compound; space group; system; functional; remark; result; observed
tetragonal CoNi3Ge2; P4mm; ε_biax = +0.8% in the (001) plane; GGA-PBEsol; -; "power reflection coefficient at 589 nm 57.30 %; n at 589 nm 3.313; Im(ñ) at 589 nm 3.526; n at 193 nm 1.416; Im(ñ) at 193 nm 2.017"; -
AgAlS2; Amm2; on the lattice of AgAlSe2; SOGGA; doubtful: a control may not isolate what it is meant to, or may not be quite as described; "power reflection coefficient at 589 nm 20.85 %; n at 589 nm 2.593; Im(ñ) at 589 nm 0.441; n at 193 nm 2.131; Im(ñ) at 193 nm 1.631"; unstrained AgAlS2 (chalcopyrite, I-42d): refractive index = 2.3
orthorhombic InAl3N2Sb2; Cmm2; -; r2SCAN meta-GGA; -; "power reflection coefficient at 589 nm 43.24 %; n at 589 nm 3.130; Im(ñ) at 589 nm 2.236; n at 193 nm 1.447; Im(ñ) at 193 nm 2.182"; -
hexagonal HgO; P63mc; -; MS-PBEl; -; "power reflection coefficient at 589 nm 23.22 %; n at 589 nm 2.406; Im(ñ) at 589 nm 0.966; n at 193 nm 1.710; Im(ñ) at 193 nm 0.506"; HgO (Pnma): refractive index = 2.6 (at 589 nm, higher of two listed values)
orthorhombic CuNi2AuIn2; Cmmm; at the lattice parameters of PdNi2AuIn2; GGA-PBEsol; -; "power reflection coefficient at 589 nm 58.77 %; n at 589 nm 2.265; Im(ñ) at 589 nm 3.363; n at 193 nm 1.031; Im(ñ) at 193 nm 1.797"; -
orthorhombic YMoN3; Ama2; -; r2SCAN meta-GGA; doubtful: two programs disagree under PBEsol; "power reflection coefficient at 589 nm 30.61 %; Im(ñ) at 589 nm 0.259"; -
tetragonal Ta5Mn4Co; P4/mmm; 16 GPa; r2SCAN meta-GGA; -; "power reflection coefficient at 589 nm 55.93 %; n at 589 nm 5.000; Im(ñ) at 589 nm 3.063; n at 193 nm 1.544; Im(ñ) at 193 nm 3.205"; -
orthorhombic TiNi6Al; Pmm2; at the lattice parameters of TiCu6Al; GGA-PBEsol; -; "power reflection coefficient at 589 nm 63.12 %; n at 589 nm 3.192; Im(ñ) at 589 nm 4.129; n at 193 nm 1.157; Im(ñ) at 193 nm 2.030"; -